Crystal & Space group & Case & Method & Result \\
\hline
In2PAs & P-4m2 & -0.8% biaxial strain in the (110) plane & GFN1-xTB (tight binding) & lowest optical-branch frequency at the BZ center (negative for an imaginary mode) 30.34 1/cm \\
orthorhombic LaHfNO2 & Pmma, orthorhombic & - & SevenNet-0 (machine-learned potential) & lowest optical-branch frequency at the BZ center (negative for an imaginary mode) -208.8 1/cm \\
trigonal TaSnPtS6 & P3m1, trigonal & - & rev-vdW-DF2 & lowest optical-branch frequency at the BZ center (negative for an imaginary mode) 23.08 1/cm \\
hexagonal HfRuN2 & P-6m2, hexagonal & - & PET-MAD-S 1.6 (machine-learned potential) & lowest optical-branch frequency at the BZ center (negative for an imaginary mode) -420.6 1/cm \\
tetragonal K3TiF7 & P4/mbm, tetragonal & - & GGA-PBE & lowest optical-branch frequency at the BZ center (negative for an imaginary mode) -65.36 1/cm; mean high-frequency relative permittivity 2.158; mean long-wavelength refractive index 1.469; extraordinary minus ordinary refractive index 0.017 \\
orthorhombic TiTa2Al9 & Fmmm, orthorhombic & ε_biax = +1.5% in the (001) plane & PET-OMat-S (machine-learned potential) & lowest optical-branch frequency at the BZ center (negative for an imaginary mode) 79.25 1/cm \\
Sr2TaSnO6 & P4/mmm & - & MACE-MPA-0 (machine-learned potential) & lowest optical-branch frequency at the BZ center (negative for an imaginary mode) -149.3 1/cm \\
cubic Ti3AlSi & Pm-3m, cubic & - & PET-MAD-S 1.6 (machine-learned potential) & lowest optical-branch frequency at the BZ center (negative for an imaginary mode) -54.05 1/cm \\
YInN2 & P4/nmm & -0.75% biaxial strain in the (001) plane & GGA-PBE & lowest optical-branch frequency at the BZ center (negative for an imaginary mode) 94.37 1/cm \\
rhombohedral Cu4SiP10 & R3m, rhombohedral & - & MACE-MPA-0 (machine-learned potential) & lowest optical-branch frequency at the BZ center (negative for an imaginary mode) 85.34 1/cm \\
monoclinic Sc5InN6 & C2/m, monoclinic & - & PET-MAD-S 1.6+D3(BJ) (machine-learned potential) & lowest optical-branch frequency at the BZ center (negative for an imaginary mode) 139.7 1/cm \\
orthorhombic CoPt2Fe & Pmmm, orthorhombic & - & MACE-MPA-0 (machine-learned potential) & lowest optical-branch frequency at the BZ center (negative for an imaginary mode) 84.76 1/cm \\